DFT results

1. Ga6P5As (P31m, trigonal), carbon at the phosphorus position (CP) (site 1 of 2), 1-in-15 replacement: PET-MAD-S 1.6 (machine-learned potential) substitution energy 2.5 eV
2. LaFeSn3 (I4mm, tetragonal): PET-OMat-S (machine-learned potential) shear modulus (Hill average) 30.63 GPa, Young's modulus (Hill average) 79.80 GPa, elastic constant C11 122.0 GPa, elastic constant C12 31.35 GPa, elastic constant C13 48.84 GPa, elastic constant C33 103.7 GPa
3. Sn3Ge2S5Se5 (Cm, monoclinic), ultrathin sheet, 1L: HISS calculated band gap 1.4 eV
4. Zr2Ni2Au (P4/mbm, tetragonal): DFT-PBEsol volume 16 Å³/atom
5. beta-LiPb, indium at the lead position (InPb), 1-in-16 replacement: DFT-PBEsol substitution energy 0.1 eV
6. CaPdBN(100) slab (P4/nmm, tetragonal), 5.6 Å thick film: DFT (LDA) (remark: doubtful: it includes the strain energy of another functional's geometry) surface energy 1.6 J/m2
7. Cs2TiF6 (Fm-3m), V substituting for Ti, 1 in 4: r²SCAN+D3(BJ) net spin moment of the cell 1 μB, largest spin moment on one atom 0.867 μB
8. CaNiRuGe2 (I-4m2), (100) surface, 6.0 Å film: vdW-DF-C09 calculated band gap 0.0 eV
9. PbGe2Br6 (C2/m, monoclinic), ultrathin sheet, 3 ML: DFT (LDA) ionization energy 6.7 eV
10. Ba3Ru2O7 (I4/mmm, tetragonal), chlorine at the oxygen position (ClO) (site 2 of 3), dopant: Cl, 14.3%: DFT-r2SCAN lattice constant a 4.060 Å, lattice constant c 25.05 Å, mean distance from the doped site to its nearest neighbour 3.211 Å, change in volume per atom 19.55 %
11. Mn3Co7 (P4/mmm): MEAM (force field) (remark: not the ground state) shear modulus (Hill average) 68.85 GPa, Young's modulus (Hill average) 183.6 GPa, elastic constant C11 295.7 GPa, elastic constant C12 109.7 GPa, elastic constant C13 150.8 GPa, elastic constant C33 237.4 GPa
12. In2AlP3 (C2, monoclinic), lead at the indium position (PbIn) (site 2 of 3), 1-in-16 replacement: mBJ calculated widest gap near the Fermi level 1.488 eV, calculated gap between filled and empty levels 0.000 eV
13. Ni3Si4 (C2/m, monoclinic): DFT-PBEsol formation energy -0.5 eV/atom
14. Hf2RuAu6(001) slab (C2/m, monoclinic), 6.2 Å thick film: DFT (LDA) (remark: doubtful: it includes the strain energy of another functional's geometry) surface energy 2.2 J/m2
15. AuZnGe (F-43m), Hg substituting for Au, 1 in 8: DFT-PBEsol density of states within about 0.4 eV of the Fermi level 0.282 states/eV per atom
16. ordered Rb0.2Na0.8I(010) slab (C2/m, monoclinic), 9.3 Å thick film: DFT-PBEsol electron affinity 2.3 eV
17. Ca2ScPt4Si3 (C222, orthorhombic), neutral silicon antisite on the platinum site (SiPt) (site 2 of 3), 30-atom simulation cell, with respect to the elemental phases: DFT-r2SCAN (remark: doubtful: it includes the strain energy of another functional's geometry) formation energy 1.8 eV
18. InGa5AlP7 (Imm2, orthorhombic), neutral gallium-site vacancy (VGa) (site 1 of 5), 28-atom simulation cell, with respect to the elemental phases: DFT (LDA) (remark: doubtful: it includes the strain energy of another functional's geometry) formation energy 4.6 eV
19. perovskite LiNiH3, neutral hydrogen-site vacancy (VH), 40-atom simulation cell, with respect to the elemental phases: DFT-PBEsol formation energy 0.8 eV
20. InGaAl2S6 (C2/c, monoclinic), neutral indium-site vacancy (VIn), supercell of 40 atoms: DFT-HSE06 calculated widest gap near the Fermi level 2.300 eV, calculated gap between filled and empty levels 0.000 eV
21. Cs2CaCd2O4 (C2/m, monoclinic), fluorine at the oxygen position (FO) (6-fold site), 1-in-12 replacement: DFT-r2SCAN substitution energy -1.1 eV
22. Ba2NiP (R3m), neutral Ba vacancy (site 2 of 2), 28-atom cell: DFT-r2SCAN mean outward shift of the defect site's first shell of neighbours 0.011 Å, largest shift of a host atom 0.133 Å
23. CaHf4Zn5 (P4/mmm, tetragonal): r²SCAN+SOC calculated band gap 0.0 eV
24. CdI3 (C2, monoclinic), bromine at the iodine position (BrI) (site 2 of 4), 1-in-36 replacement: DFT-PBEsol substitution energy 0.1 eV